First-principles data

| crystal | symmetry | case | method | remark | formation energy [eV per atom] | experimental value |
|---|---|---|---|---|---|---|
| Al3Pd2Sc | P6/mmm | - | PBEsol | - | -0.78 | - |
| In2Ir2Ca | I4/mmm | relaxed from I4/mmm | r2SCAN | - | -0.41 | - |
| NiCo3Fe12 | Pm-3m | - | PET-OMat-S (machine-learned potential) | - | -0.02 | - |
| La2CaO4 | Fd-3m | - | MACE-MPA-0+D3(BJ) (machine-learned potential) | - | -3.42 | - |
| Pb2Y | Cmcm | - | PBEsol | - | -0.46 | Pb2Y (phase not stated): formation enthalpy = -111.7 kJ/mol, or -0.3859 eV/atom (direct isoperibol calorimetry) |
| PtSe2 | Pa-3 | - | SCAN | doubtful: it includes the strain energy of another functional's geometry | -0.23 | - |
| LaPd4Zn | F-43m | - | GAM | - | -0.53 | - |
| Cu2VZrGe4 | P4mm | - | WC | doubtful: it includes the strain energy of another functional's geometry | -0.35 | - |
| NiPdFe | Ama2 | - | r2SCAN | doubtful: it includes the strain energy of another functional's geometry | -0.07 | - |
| CuTiSiP | P4/nmm | - | r2SCAN | - | -0.61 | - |
| Au5Ta | P-62m | - | RPA@r2SCAN | - | 0.00 | - |
| Sc4ZnC2Pb | P-6m2 | - | LAK | doubtful: it includes the strain energy of another functional's geometry | -0.51 | - |
| ordered In2SSe0.5Te1.5 | Imm2 | - | BEEF-vdW | - | -0.23 | - |
| AuPdV2 | P4/mmm | - | PBEsol | - | -0.12 | - |
| AlMn4 | I4/m | - | AM05 | doubtful: it includes the strain energy of another functional's geometry | -0.12 | - |
| ordered In3P0.5Sb1.5Bi | Cm | - | PBEsol | - | -0.02 | - |